Calculated properties

Crystal, Case, Functional, Remark, A_iso(²⁹Si) [MHz], Anisotropic ²⁹Si hyperfine constant b (A∥ = a + 2b) [MHz]
4H-SiC, "beryllium-fluorine pair (BeSi–FC), 4H polytype, charge 0, spin 1/2, on the hexagonal site of Si and the quasi-cubic site of C, about C1 symmetry, nucleus: Si with 4 C at 1.84 to 1.91 Å, 3.12 Å from the atom with the most spin", r2SCAN on HSE06 geometries, this charge is never the stable one; the isotropic part lacks core polarization, -75.6, -1.30